1. tetragonal CuGa3As2Te2(114) surface (P-4m2), against: water: HSE06, as a correction to r²SCAN+rVV10 ionization energy I from DFT-HSE06 5.00 eV, electron affinity χ calculated with HSE06 3.91 eV
2. BaMg2Cl6 (P-31m), (10-11) surface: HSE06, as a correction to r²SCAN+rVV10 (remark: about 0.4 eV less on a face of like energy) ionization energy I from DFT-HSE06 8.60 eV, electron affinity χ calculated with HSE06 1.66 eV
3. GeSiSe3 (C2/m), (001) surface: HSE06, as a correction to r²SCAN+rVV10 ionization energy I from DFT-HSE06 5.39 eV, hybrid-functional (HSE06) electron affinity at the most stable facet 3.93 eV
4. monoclinic Pb2HgO2I2(001) surface (C2/m): HSE06, as a correction to r²SCAN+rVV10 ionization energy I from DFT-HSE06 6.31 eV, electron affinity χ calculated with HSE06 3.70 eV
5. tetragonal In2GeTe(110) surface (I-42d): HSE06, as a correction to r²SCAN+rVV10 ionization energy I from DFT-HSE06 4.91 eV, hybrid-functional (HSE06) electron affinity at the most stable facet 4.42 eV
6. scheelite-type SrWO4(001) surface: HSE06, as a correction to r²SCAN+rVV10 ionization energy I from DFT-HSE06 8.32 eV, hybrid-functional (HSE06) electron affinity at the most stable facet 2.15 eV
7. Zn3Ta2O8 (C2/c), (110) surface: HSE06, as a correction to r²SCAN+rVV10 ionization energy I from DFT-HSE06 8.51 eV, hybrid-functional (HSE06) electron affinity at the most stable facet 3.01 eV
8. paraelectric LiNbO3(11-26) surface: HSE06, as a correction to r²SCAN+rVV10 (remark: a learned potential puts a cut that couldn't be used 0.10 J/m² lower; the crystal distorts in a learned potential) ionization energy I from DFT-HSE06 8.19 eV, hybrid-functional (HSE06) electron affinity at the most stable facet 4.23 eV; vs experiment: LiNbO3 (R3c): electron affinity = 1.5 eV
9. rhombohedral HgGa4As4S(11-20) surface (R3m): HSE06, as a correction to r²SCAN+rVV10 ionization energy I from DFT-HSE06 5.43 eV, electron affinity χ calculated with HSE06 4.28 eV
10. ilmenite-type CdGeO3(0001) surface: HSE06, as a correction to r²SCAN+rVV10 ionization energy I from DFT-HSE06 6.46 eV, electron affinity χ calculated with HSE06 3.03 eV
11. matlockite-type BiOBr(001) surface: HSE06, as a correction to r²SCAN+rVV10 ionization energy I from DFT-HSE06 7.58 eV, electron affinity χ calculated with HSE06 4.57 eV; vs experiment: BiOBr (P4/nmm): ionisation energy = 5.94 eV (as-prepared powder, UPS)
12. cubic CoSbSe(100) surface (P213): HSE06, as a correction to r²SCAN+rVV10 ionization energy I from DFT-HSE06 5.45 eV, electron affinity χ calculated with HSE06 4.25 eV
13. tetragonal Bi3O2Se3(001) surface (I4/mmm): HSE06, as a correction to r²SCAN+rVV10 ionization energy I from DFT-HSE06 5.32 eV, electron affinity χ calculated with HSE06 4.43 eV
14. PdSnF6 (R-3), (01-12) surface: HSE06, as a correction to r²SCAN+rVV10 ionization energy I from DFT-HSE06 9.90 eV, hybrid-functional (HSE06) electron affinity at the most stable facet 5.67 eV
15. LaSF (P4/nmm), (001) surface: HSE06, as a correction to r²SCAN+rVV10 ionization energy I from DFT-HSE06 6.99 eV, electron affinity χ calculated with HSE06 4.60 eV
16. tetragonal MgZrN2(001) surface (I41/amd), atoms: as cut: HSE06, as a correction to r²SCAN+rVV10 ionization energy I from DFT-HSE06 4.62 eV, electron affinity χ calculated with HSE06 3.04 eV
17. orthorhombic HfSnO4(100) surface (Cmmm): HSE06, as a correction to r²SCAN+rVV10 ionization energy I from DFT-HSE06 8.67 eV, hybrid-functional (HSE06) electron affinity at the most stable facet 4.51 eV
18. orthorhombic Sr2HfS4(111) surface (Pbam): HSE06, as a correction to r²SCAN+rVV10 (remark: about 0.8 eV more on a face of like energy) ionization energy I from DFT-HSE06 4.78 eV, hybrid-functional (HSE06) electron affinity at the most stable facet 2.38 eV
19. monoclinic Ag2In2Te3S(110) surface (C2): HSE06, as a correction to r²SCAN+rVV10 ionization energy I from DFT-HSE06 5.52 eV, hybrid-functional (HSE06) electron affinity at the most stable facet 4.34 eV
20. double perovskite Sr2CuTeO6(112) surface: HSE06, as a correction to r²SCAN+rVV10 (remark: a learned potential puts a cut that couldn't be used 0.10 J/m² lower) ionization energy I from DFT-HSE06 7.54 eV, electron affinity χ calculated with HSE06 4.42 eV
21. monoclinic Na2BeB2O5(001) surface (C2/c): HSE06, as a correction to r²SCAN+rVV10 ionization energy I from DFT-HSE06 6.52 eV, hybrid-functional (HSE06) electron affinity at the most stable facet -0.43 eV
22. inverse spinel NiFe2O4(110) surface (Imma): HSE06, as a correction to r²SCAN+rVV10 ionization energy I from DFT-HSE06 6.34 eV, hybrid-functional (HSE06) electron affinity at the most stable facet 3.81 eV
23. tetragonal Ga2SiS(110) surface (I-42d): HSE06, as a correction to r²SCAN+rVV10 ionization energy I from DFT-HSE06 5.63 eV, hybrid-functional (HSE06) electron affinity at the most stable facet 3.56 eV
24. monoclinic Na2Cd(SO4)2(001) surface (C2/c): HSE06, as a correction to r²SCAN+rVV10 ionization energy I from DFT-HSE06 7.99 eV, hybrid-functional (HSE06) electron affinity at the most stable facet 1.88 eV
25. Cu2Al2Te3S (C2), (110) surface: HSE06, as a correction to r²SCAN+rVV10 (remark: from the mean of two faces 0.4 eV apart) ionization energy I from DFT-HSE06 5.59 eV, electron affinity χ calculated with HSE06 3.54 eV
26. orthorhombic Tl2Cu2GeSe4(010) surface (Fmm2): HSE06, as a correction to r²SCAN+rVV10 (remark: about 1.1 eV more on a face of like energy) ionization energy I from DFT-HSE06 4.19 eV, hybrid-functional (HSE06) electron affinity at the most stable facet 3.45 eV
27. orthorhombic Sr2Ge(010) surface (Pnma): HSE06, as a correction to r²SCAN+rVV10 ionization energy I from DFT-HSE06 2.91 eV, electron affinity χ calculated with HSE06 2.17 eV
28. orthorhombic ZnGaPS(010) surface (Pmm2): HSE06, as a correction to r²SCAN+rVV10 (remark: from the mean of two faces 0.7 eV apart) ionization energy I from DFT-HSE06 5.74 eV, hybrid-functional (HSE06) electron affinity at the most stable facet 4.00 eV
29. tetragonal IrTaO4(100) surface (I41md): HSE06, as a correction to r²SCAN+rVV10 ionization energy I from DFT-HSE06 6.57 eV, electron affinity χ calculated with HSE06 4.06 eV
30. orthorhombic CsHoCdTe3(010) surface (Cmcm): HSE06, as a correction to r²SCAN+rVV10 (remark: 4f levels left out) ionization energy I from DFT-HSE06 3.02 eV, electron affinity χ calculated with HSE06 0.82 eV
31. monoclinic LiAlTeSe(010) surface (Cc): HSE06, as a correction to r²SCAN+rVV10 ionization energy I from DFT-HSE06 6.29 eV, hybrid-functional (HSE06) electron affinity at the most stable facet 3.11 eV
32. rhombohedral ordered Ga0.5Al0.5Sb(11-20) surface (R3m): HSE06, as a correction to r²SCAN ionization energy I from DFT-HSE06 5.01 eV, electron affinity χ calculated with HSE06 4.00 eV